DFT results

## NiAs-type NiBi in P63/mmc, (11-20) surface, 4.1 Å film
r2SCAN results
density of states N(E) averaged over approximately E<sub>F</sub> ± 0.4 eV: 0.517 states/eV per atom

## LiFe<sub>6</sub>Ge<sub>4</sub>(0001) slab in R-3m, 19.2 Å thick film
PBEsol results
maximum atom-resolved spin moment: 1.995 μB

## HfZrSn<sub>4</sub>S<sub>8</sub>Se<sub>4</sub> in Cm
r²SCAN+D3(BJ) results
mass per unit volume: 5.099 g/cm^3
⟨d<sub>NN</sub>⟩: 2.593 Å
a-axis lattice constant: 36.65 Å
unit cell dimension b: 3.706 Å
c: 6.413 Å
conventional unit cell angle β: 100.1 degrees

## PdNiGe2 in P21/m, (010) surface, 5.3 Å film
PBE results
⟨d<sub>NN</sub>⟩: 2.371 Å
film thickness (nucleus to nucleus): 3.481 Å
closest atom–atom distance: 2.307 Å

## TiNbB<sub>4</sub> in P6/mmm, point defect P<sub>B</sub>, 1 of 16 replaced
r2SCAN results
density of states N(E) averaged over approximately E<sub>F</sub> ± 0.4 eV: 0.299 states/eV per atom

## InAl<sub>4</sub>P<sub>3</sub>As<sub>2</sub> in Cm, neutral point defect Va<sub>P</sub> (site 3 of 3), 30-site supercell
PBE results
mean radial shift ⟨Δr⟩ of the defect's first neighbours (negative if inward): -0.131 Å
maximum host-atom displacement Δr<sub>max</sub>: 0.566 Å

## dhcp cobalt metal(0001) slab in P6<sub>3</sub>/mmc, 18.2 Å thick film
LDA results
density of states N(E) averaged over approximately E<sub>F</sub> ± 0.2 eV: 0.939 states/eV per atom
spin polarisation near the Fermi level: -63.75 %
maximum atom-resolved spin moment: 1.682 μB

## α-trilithium antimonide
PBE results
calculated E<sub>g</sub>: 0.50 eV
experimental value: band gap = 1.0 eV (hexagonal, n-type photocathode)

## GaAl3N4 in P3m1, (11-20) surface, 7.9 Å film
PBE results
electron affinity χ: 3.33 eV

## tetragonal IrV(110) slab, 7.7 Å thick film
vdW-DF-cx results
remark: doubtful: it includes the strain energy of another functional's geometry
surface energy per unit area: 3.74 J/m²

## cubic titanium(IV) carbide(110) slab, 6.1 Å thick film
PBE results
work function φ: 3.61 eV
experimental value: work function = 3.7 eV ((110) face)

## Hf<sub>2</sub>ZrS<sub>6</sub> in C2/m, freestanding sheet, 2 monolayers
LDA results
ionization potential: 6.51 eV

## Be2YTaSi2 in P-3m1, (11-20) surface, 7.4 Å film
PBEsol results
work function φ: 4.24 eV

## Te5Se in C2, (100) surface, 17.6 Å film
LDA results
calculated direct gap E<sub>g</sub>,dir: 0.548 eV

## Li4WO4 in I4/m, (101) surface, 11.6 Å film
PBE results
work function φ: 2.81 eV

## AgSn<sub>2</sub> in Fm-3m
PBE results
volume per atom: 26.1 A^3/atom